DFT results

Within r²SCAN, Sc2Zr3Sn4 [P21/c] is found to have a states at the Fermi level per eV per atom of its element (Sc 3d) of 0.87, a states at the Fermi level per eV per atom of its element (Zr 4d) of 1.06, a states at the Fermi level per eV per atom of its element (Sn 5s) of 0.007 and a states at the Fermi level per eV per atom of its element (Sn 5p) of 0.099.
monoclinic Zr6As2N [C2/m, No. 12] was studied in r²SCAN, where its quadrupole coupling size (N) equals 0.610 MHz and its highest NQR line (N) equals 0.563 MHz.